First-principles data

r2SCAN+SOC run on rhombohedral InAsF6 (#148), conduction-band electrons finished: thermopower at 900 K for a doping level of 1e+18 cm⁻³ = -715 μV K⁻¹, thermopower at 900 K for a doping level of 1e+19 cm⁻³ = -516 μV K⁻¹, thermopower at 900 K for a doping level of 1e+20 cm⁻³ = -320 μV K⁻¹, thermopower at 900 K for a doping level of 1e+21 cm⁻³ = -142 μV K⁻¹